DFT results

- one Cu adatom on pseudomorphic 2 ML Cu/Ru(0001): RPBE (remark: the same calculation in r2SCAN+rVV10 missed its lab check on metal adatoms; the added element's arrangement is assumed) Eb of the adatom relative to the free atom (negative = bound) -2.268 eV
- single Ru adatom on the Mo(110) surface alloy with 25 at.% Mn in the outermost layer: RPBE (remark: the same calculation in r2SCAN+rVV10 missed its lab check on metal adatoms; the added element's arrangement is assumed) Eb of the adatom relative to the free atom (negative = bound) -5.641 eV
- single Ru adatom on the Co(0001) surface alloy with 25 at.% Pd in the outermost layer: r2SCAN+rVV10 (remark: this method missed its lab check on metal adatoms; the added element's arrangement is assumed) Eb of the adatom relative to the free atom (negative = bound) -5.098 eV
- single Cu adatom on the W(110) surface alloy with 25 at.% Zn in the outermost layer: r2SCAN+rVV10 (remark: this method missed its lab check on metal adatoms; the added element's arrangement is assumed) Eb of the adatom relative to the free atom (negative = bound) -3.861 eV
- one Cu adatom on Cu(100) with substitutional Ru at x = 0.25 in the first atomic layer: PBEsol (remark: the same calculation in r2SCAN+rVV10 missed its lab check on metal adatoms; the added element's arrangement is assumed) Eb of the adatom relative to the free atom (negative = bound) -3.644 eV
- single Co adatom on a single pseudomorphic layer of Nb on Ta(110): PBEsol (remark: the same calculation in r2SCAN+rVV10 missed its lab check on metal adatoms; functionals disagree on its spin; the added element's arrangement is assumed) Eb of the adatom relative to the free atom (negative = bound) -5.118 eV
- a single Ir adatom on Ir(111): RPBE (remark: the same calculation in r2SCAN+rVV10 missed its lab check on metal adatoms) Eb of the adatom relative to the free atom (negative = bound) -4.722 eV